DFT results

Within r²SCAN, MgCrSn4 (I4/mcm) is found to have a magnetic moment per atom of 0.00 μ_B/atom.
Ag7SnSe6 (R3) was studied in r²SCAN, where its volume per atom equals 22.6 A^3/atom.